(110) TiFeCuAl surface [F-43m], 16.6 Å slab by HSE06 hybrid DFT (remark: doubtful: it includes the strain energy of another functional's geometry) -> surface energy 2.08 J/m2
(100) ReGa3 surface [P42/mnm], 12.9 Å slab by BEEF-vdW (remark: doubtful: it includes the strain energy of another functional's geometry) -> surface energy 1.54 J/m2